rSCAN gives a 2D sheet of I2PdTe an electron affinity of 5.5 eV.

HISS gives the (100) surface of Cd2S4SeZn3 (space group Imm2, #44) (3.9 Å slab) an electron affinity of 3.1 eV.

hybrid DFT (HSE06) gives the (10-10) surface of GdPdSb (space group P63mc, #186) (7.9 Å slab) (remark: doubtful) an electron affinity of 4.3 eV.

r2SCAN+D3(BJ) predicts that a 2D sheet of STeW (space group Pm, #6) (layer count 1) has an electron affinity of 3.8 eV.

DFT (r2SCAN) gives the (001) surface of ordered Mg0.2Cd0.8O (space group I4/m, #87) (4.6 Å slab) an electron affinity of 4.1 eV.

DFT (PBEsol) gives the (010) surface of AlAsGa2Se3 (space group Cm, #8) (5.8 Å slab) (remark: doubtful: the cell's symmetry or starting geometry may have kept it from a lower structure) an electron affinity of 4.5 eV.

DFT (PBEsol) predicts that the (0001) surface of Li3As (space group P63/mmc) (15.6 Å film) has an electron affinity of 2.1 eV.

MS-B86bl gives the (001) surface of SiSn (space group P4322) (5.9 Å film, hydrogen-capped) an electron affinity of 3.1 eV.

hybrid DFT (HSE06) gives the (110) surface of ordered Hf0.5Ti0.5Te2 (space group Imma, #74) (11.0 Å slab) an electron affinity of 5.0 eV.

DFT (LDA) gives a 2D sheet of Pt2SSe2Te (space group P21, #4) (4 ML) (remark: doubtful) an electron affinity of 5.5 eV.

r2SCAN+D4 predicts that a 2D sheet of AsSi has an electron affinity of 3.7 eV.

DFT (PBEsol) gives the (010) surface of Pb4S5Sn (space group C2/m, #12) (8.3 Å slab) an electron affinity of 3.4 eV.

rVV10 predicts that the (010) surface of Al4As3InSb2 (space group Cm, #8) (6.3 Å slab) has an electron affinity of 4.9 eV.

PBEsol+D3(BJ) predicts that a 2D sheet of HHgI (space group P1, #1) (layer count 1) has an electron affinity of 4.3 eV.

r2SCAN+D3(BJ)-ATM gives a 2D sheet of HfSSe3Ti (space group C2/m, #12) (2 ML) an electron affinity of 5.5 eV.

DFT (r2SCAN) gives the (10-10) surface of Li3CeBi2 (space group P-3m1) (12.1 Å film) an electron affinity of 3.6 eV.

MS0 gives a 2D sheet of CdI2-type Br2V (space group P-3m1, #164) (4 ML) (remark: not the ground state) an electron affinity of 2.6 eV.

HISS predicts that the (110) surface of NiO4Ta (space group I41md, #109) (11.6 Å slab) has an electron affinity of 7.0 eV.

PBE0@PBE predicts that a neutral Te-on-Se antisite (next to 3 Sb) in a sheet of BiSbTe2Se (20-atom cell) (remark: doubtful) has an electron affinity of 4.0 eV.

DFT (r2SCAN) predicts that a 2D sheet of Cl2MoO2 has an electron affinity of 5.9 eV.

vdW-DF3-opt2 gives the (11-20) surface of BaLiP (space group P63/mmc, #194) (4.5 Å slab) an electron affinity of 2.2 eV.

hybrid DFT (HSE06) predicts that the (010) surface of Na2PtS2 (space group Immm, #71) (13.2 Å slab) has an electron affinity of 3.9 eV.

r2SCAN+D3(BJ)-ATM gives the (11-20) surface of Ga3N2P (space group P3m1) (5.1 Å film) an electron affinity of 4.3 eV.

TASK predicts that a 2D sheet of CdISb (space group P21/m, #11) (layer count 1) has an electron affinity of 4.4 eV.

r2SCAN+D3(BJ)-ATM predicts that the (11-20) surface of BeZn4S5 (space group R3m) (3.7 Å film) has an electron affinity of 2.9 eV.

TASK gives the (100) surface of Cl4Sr (space group P-1, #2) (20.3 Å slab) an electron affinity of 4.7 eV.

HSE12 gives a 2D sheet of HfS6SnZr (space group R3, #146) (layer count 1) an electron affinity of 5.6 eV.

Measurements on Al2O3 (phase not stated) find an electron affinity of 1.92 eV. DFT (LDA) gives the (010) surface of Al2O3 (space group C2/c) (5.7 Å film) an electron affinity of 3.8 eV.

N12-SX gives the (010) surface of Br4I2Rb2Ti (space group C2/m, #12) (11.2 Å slab) an electron affinity of 4.2 eV.

SG4 gives the (100) surface of Ge2Si (space group C2, #5) (8.3 Å thick hydrogen-passivated film) an electron affinity of 3.4 eV.

hybrid DFT (HSE06) predicts that the (11-20) surface of AuBa2P (space group R-3m, #166) (4.6 Å slab) has an electron affinity of 1.8 eV.

DFT (r2SCAN) predicts that the (100) surface of Br3KSn (space group Cmcm, #63) (8.6 Å slab) has an electron affinity of 2.6 eV.